First-principles data

amorphous HfSiO4, interstitial F, mean over sites | HSE06 (remark: this method missed its lab check; a learned potential made the glass; only 1 of 6 sites gave a value) | ε_vert(-1→0) − E_VBM: 0.02 eV | E_CBM − ε_vert(-1→0): 6.02 eV
Hf12.5Al25O62.5 glass, As replacing Al (As(Al)), avg. over sites | HSE06 (remark: this method missed its lab check; a learned potential made the glass) | ε_vert(0→+1) − E_VBM: 0.12 eV | E_CBM − ε_vert(0→+1): 5.56 eV | ε_vert(-1→0) − E_VBM: 2.10 eV | E_CBM − ε_vert(-1→0): 3.63 eV